DFT results

Crystal	Symmetry	Theory	Calculated energy band gap [eV]
Ba₂BiO₃I	No. 11	r2SCAN+rVV10	3.62
magnesium gold chloride MgAuCl₃	No. 62	hybrid DFT (HSE06)	4.07
sodium copper iodide NaCuI₂	No. 122	hybrid DFT (HSE06)	3.20
palladium titanium fluoride PdTiF₈	No. 5	hybrid DFT (HSE06)	3.51